Formula & Case & Functional & Remark & Quadrupole coupling C_Q of ⁷¹Ga [MHz] \\
\hline
low-density a-InGaZnO$_{4}$ (ρ = 5.53 g/cm³) & Ga atom (bonded to 4 O; to 5 O without the defect; 2.98 Å from the defect) at interstitial H (charge -1; as a hydroxyl; nearest metals Ga at 2.3 Å, Ga at 2.4 Å, Ga at 3.0 Å, Ga at 3.0 Å and Ga at 3.1 Å) & LAK on r2SCAN geometries & such values missed their lab check; a learned potential made the glass; metals trap two of the electrons, and in HSE06 such forms are almost never as stable as charge +1; includes a lasting rearrangement of the glass & -26.7 \\
amorphous In-Ga-Zn oxide (In:Ga:Zn = 1:1:4) & Ga atom (bonded to 4 O at 1.78 to 1.87 Å), defect-free, quenched sample 4 & LAK on r2SCAN geometries & such values missed their lab check; a learned potential made the glass & -16.9 \\